First-principles data

Hg7In (Fm-3m) by GGA-PBEsol → electronic density of states near the Fermi level (within about 0.2 eV) 0.284 states/eV per atom, C11 29.18 GPa, C12 36.62 GPa, C44 7.49 GPa
Nb, [110]–[001] shear strain: +5.4% by SCAN → electronic density of states near the Fermi level (within about 0.2 eV) 1.467 states/eV per atom, average Fermi velocity 5.744 10⁵ m/s
MgLa3N (Pmmm), -1% isotropic strain within the (010) plane by HSE → electronic density of states near the Fermi level (within about 0.2 eV) 0.816 states/eV per atom, strain-induced change in total energy 1.355 meV/atom, average of the two in-plane principal stresses (tension taken as positive) -0.728 GPa
NbRuCo (P63/mmc) by GGA-PBEsol → electronic density of states near the Fermi level (within about 0.2 eV) 0.736 states/eV per atom, G_H 109.9 GPa, Young's modulus E in the Hill approximation 290.3 GPa, C11 460.5 GPa, C12 193.9 GPa, C13 163.9 GPa
Ni2AuIn2 (P3m1), 16 GPa by MVS → electronic density of states near the Fermi level (within about 0.2 eV) 0.466 states/eV per atom
LuAg2 (P6/mmm) by mBEEF → electronic density of states near the Fermi level (within about 0.2 eV) 0.570 states/eV per atom, average Fermi velocity 6.276 10⁵ m/s
ordered Cd0.5Hg0.5S0.75Te0.25 (Pmmm) by r²SCAN → electronic density of states near the Fermi level (within about 0.2 eV) 0.196 states/eV per atom
PtAlNi (P3m1) by r²SCAN+rVV10 → electronic density of states near the Fermi level (within about 0.2 eV) 0.718 states/eV per atom